{"compound": "monoclinic ZnHg2Cd2S5(010) surface", "space_group": "Cm", "system": "4.1 Å thick", "method": "SOGGA", "theoretical min. direct gap [eV]": 1.814}